At the PBEsol level, the [001] step on the (110) surface of iridium (space group Fm-3m) (no reconstruction, monolayer-high, from the (430) vicinal surface with 9.5 Å wide terraces) (remark: the same calculation in r2SCAN+rVV10 missed its lab check; not converged with the slab's thickness or the k-mesh) shows a step formation energy per period of 309 meV and a step formation energy per length of 80.5 meV/Å.
At the PBEsol level, the B step (close-packed, with a triangular microfacet) on the (111) surface of Ni (space group Fm-3m) (unreconstructed, one layer high, from the vicinal (775) surface with terraces 13.4 Å wide) (remark: the same calculation in r2SCAN+rVV10 missed its lab check) shows a step formation energy per period of 415 meV and a step formation energy per length of 169.7 meV/Å.
According to PBEsol, the [010] step on the (100) surface of wolfram (space group Im-3m) (no reconstruction, monolayer-high, from the (701) vicinal surface with 11.1 Å wide terraces) (remark: the same calculation in r2SCAN+rVV10 missed its lab check; not converged with the slab's thickness or the k-mesh; the unreconstructed terrace may be unstable against steps) has a step formation energy per period of -51 meV and a step formation energy per length of -16.3 meV/Å.
At the r²SCAN+rVV10 on rescaled PBEsol geometries level, the [1-10] step on the (110) surface of elemental rhodium (space group Fm-3m) (no reconstruction, monolayer-high, from the (7 7 -1) vicinal surface with 13.2 Å wide terraces) (remark: this method missed its lab check; not converged with the slab's thickness or the k-mesh; run without spin, though a magnetic state lies lower) shows a step formation energy per period of 14 meV and a step formation energy per length of 5.2 meV/Å.